{"compound": "Fr8ZrSnTe8", "space_group": "Amm2", "method": "hybrid DFT (HSE06)", "computed smallest direct gap [eV]": 2.256}